Computed values

With MACE-MPA-0 (machine-learned potential), we obtain for Pt4ZnGa3Ge4 (P-43m) (remark: without LO-TO splitting) a highest-frequency Γ mode without LO–TO splitting of 183 cm-1.
With HSE, we obtain for Sn6S3TeSe2 (Cm) a calculated VBM–CBM gap of 0.39 eV.
With DD-r2SCANH, we obtain for orthorhombic yttrium indium oxide (biaxial ε_∥ = -0.8%, (010) plane) a calculated minimum direct energy gap of 5.385 eV.
Calculations on InGaY4As6 (Cm) with AM05 (remark: doubtful: it includes the strain energy of another functional's geometry) yield an E_f of -0.77 eV/atom.